Simulation summary

Cs₂F₁₂RbRh₃ in R3̄m, No. 166 was studied in DFT (r2SCAN), where its conduction-band effective mass equals 4.70 m₀.
Within r²SCAN+rVV10, C₂₀H₂₀N₁₀NiO₂S₄ in P1̄, No. 2 is found to have a conduction-band effective mass of 8.30 m₀.
Within r²SCAN+rVV10, BiK₂PmSe₄ in P2/m, No. 10 is found to have a conduction-band effective mass of 0.37 m₀.
Within r²SCAN+U+rVV10, Cl₆MnZr in R3̄, No. 148 is found to have a conduction-band effective mass of 3.70 m₀.
CuKS₂SeTh in Cmcm, No. 63 was studied in r²SCAN+rVV10, where its conduction-band effective mass equals 1.20 m₀.
AlAuSe₂ in I4̄2m, No. 121 was studied in r²SCAN+rVV10, where its conduction-band effective mass equals 0.48 m₀.
MgMn₃Se₄ in Pmn2₁, No. 31 was studied in r²SCAN+rVV10, where its conduction-band effective mass equals 5.50 m₀.
Within DFT (r2SCAN), ClHoO₃Te in Pnma, No. 62 is found to have a conduction-band effective mass of 2.10 m₀.
Within DFT (r2SCAN), Na₂O₈Ti₃Zn in R3m, No. 160 is found to have a conduction-band effective mass of 2.10 m₀.
AgFe₂Mo₃O₁₂ in P1̄, No. 2 was studied in r²SCAN+U, where its conduction-band effective mass equals 19.00 m₀.
Within r²SCAN+rVV10, C2H7NS in Cc is found to have a conduction-band effective mass of 1.50 m₀.
Within r²SCAN+U+rVV10, Bi₂Cl₁₂Cs₄Mn in R3̄m, No. 166 is found to have a conduction-band effective mass of 0.80 m₀.
Within DFT (r2SCAN), CuRbS₄Sm₂ in Cmcm, No. 63 is found to have a conduction-band effective mass of 0.64 m₀.
Within r²SCAN+rVV10, C14H14CuN2O6 in P-1 is found to have a conduction-band effective mass of 14.00 m₀.
Within r²SCAN+rVV10, Cs2PtTeSe in Imm2 is found to have a conduction-band effective mass of 0.86 m₀.
Within DFT (r2SCAN), RhSnV in F4̄3m, No. 216 is found to have a conduction-band effective mass of 0.48 m₀.